According to LAK on r2SCAN geometries, an O atom (bonded to 3 Ga; 2.89 Å from the defect) at an O vacancy holding one H (charge +1; as H on metal; the missing O was bonded to 3 Ga; nearest metals Ga at 1.7 Å, Ga at 2.1 Å, Ga at 2.2 Å, Ga at 3.4 Å and Ga at 3.6 Å) in a-InGaO (In:Ga = 1:5) (remark: such values missed their lab check; a learned potential made the glass; the structure isn't a minimum in HSE06) has a quadrupole coupling C_Q of ¹⁷O of 5.75 MHz.
According to LAK on r2SCAN geometries, an O atom (bonded to 2 In and 1 Ga; 3.78 Å from the defect) at interstitial H (charge +1; as a hydroxyl; nearest metals In at 2.6 Å, In at 2.6 Å, Ga at 2.6 Å, Ga at 2.7 Å and In at 3.0 Å) in amorphous In-Ga-Zn-O (In:Ga:Zn = 3:2:1) (remark: such values missed their lab check; a learned potential made the glass; the sign means little, as η is near 1) has a quadrupole coupling C_Q of ¹⁷O of -3.35 MHz.